GeSn (Sn content 6.25%)/Hg0.125Mg0.875S0.75Se0.25 heterojunction on In0.3125Ga0.6875As(110) / HSE06 + spin-orbit coupling / valence band step from Hg0.125Mg0.875S0.75Se0.25 to Ge0.9375Sn0.0625: 2.62 eV / calculated energy gap of Ge0.9375Sn0.0625: 0.181 eV / calculated energy gap of Hg0.125Mg0.875S0.75Se0.25: 3.03 eV
Ge/GaAsP (P content 12.5%) heterojunction on GaAs(110) / HSE06 + spin-orbit coupling / valence band step from GaAs0.875P0.125 to Ge: 0.618 eV / calculated energy gap of Ge: 0.711 eV / calculated energy gap of GaAs0.875P0.125: 1.39 eV
Ca0.5Pb0.5HfO3/BaSnO3 heterojunction on Ca0.5Pb0.5HfO3(001) / a dielectric-dependent hybrid + spin-orbit coupling / valence band step from BaSnO3 to Ca0.5Pb0.5HfO3: 1.62 eV / calculated energy gap of Ca0.5Pb0.5HfO3: 4.39 eV / calculated energy gap of BaSnO3: 3.45 eV
In0.0625Al0.875Ga0.0625N/Al0.3125Ga0.6875N on AlN(0001) / HSE06 + spin-orbit coupling (remark: this method failed a lab check: barrier for holes) / valence band step from Al0.3125Ga0.6875N to In0.0625Al0.875Ga0.0625N: -0.368 eV
AlAs/ZnSe heterojunction on GaAs(110) / HSE06 + spin-orbit coupling / valence band step from ZnSe to AlAs: 0.528 eV / calculated energy gap of AlAs: 1.97 eV / calculated energy gap of ZnSe: 2.32 eV; vs observed: the interface of ZnSe with AlAs: valence band offset = 0.4 eV (AlAs's edge is the higher)
β-(Al0.375Ga0.625)2O3/β-Al0.5In0.25Ga1.25O3 heterojunction on β-(Al0.375Ga0.625)2O3(−201) / a dielectric-dependent hybrid + spin-orbit coupling (remark: this method failed a lab check: barrier for holes) / valence band step from β-Al0.5In0.25Ga1.25O3 to β-(Al0.375Ga0.625)2O3: -0.300 eV
Ge/AlAs0.1875P0.5625Sb0.25 heterojunction on GaAs(110) / HSE06 + spin-orbit coupling / valence band step from AlAs0.1875P0.5625Sb0.25 to Ge: 0.989 eV / calculated energy gap of Ge: 0.711 eV / calculated energy gap of AlAs0.1875P0.5625Sb0.25: 1.52 eV
LaInO3/YInO3 heterojunction on BaSn0.5Ti0.5O3(001) / a dielectric-dependent hybrid + spin-orbit coupling / valence band step from YInO3 to LaInO3: 0.110 eV / calculated energy gap of LaInO3: 4.87 eV / calculated energy gap of YInO3: 4.72 eV